PtNbGe in Pnma was studied in GGA-PBEsol, where its formation energy equals -0.60 eV/atom.